[DFT-r2SCAN] MnBe2C2 in P-3m1: total magnetic moment per atom = 0.00 μB per atom
[DFT-r2SCAN] NaW2N3 in R3m: calculated E_gap = 0.00 eV
[DFT-PBE] Cs2AgCrS4 in I-4: maximum local magnetic moment = 0.96 μB, saturation magnetization = 0.05 T, abs(P(E_F)) = 100 %, ferromagnetic stabilization energy relative to the lowest competing magnetic order = 21.5 meV per magnetic atom
[DFT-HSE06] KTlSeO3 in P6_3: calculated minimum direct band gap = 3.26 eV
[a fit to the RPA's screening (on r2SCAN's bands)] YPaBr8 in I-4: screening wavenumber = 1.22 Å⁻¹
[DFT-r2SCAN] TiCrBN in Cmcm: theoretical density = 5.85 g/cm³, cohesive energy E_c = 6.01 eV atom⁻¹, total density of states (TDOS) at E_F = 0.28 per eV per atom
[DFT-r2SCAN] Ca2PbSnO6 in R3, ISPIN = 1: bulk modulus K = 127 GPa
[DFT-r2SCAN] LiSrLa2AsS3 in Pmn21: energy above the convex hull of competing phases = 98 meV per atom
[DFT-PBE] TaWB2 in Amm2: modulus of rigidity = 200 GPa, E-modulus = 496 GPa
[DFT-PBE] CsZn2F5 in Fdd2: total magnetic moment per atom = 0.00 μB per atom
[r2SCAN+rVV10] caesium trifluoride in R-3m: calculated minimum direct band gap = 2.78 eV
[PBEsol+DMFT at 600 K with a fixed double counting] YCo3Zn2 in P6/mmm, double counting: fixed, kelvin: 600: minimum of the magnetic-ion character at the VBM and at the CBM (DMFT, 0 if gapless or if the gap is set by a wide band) = 0.0 %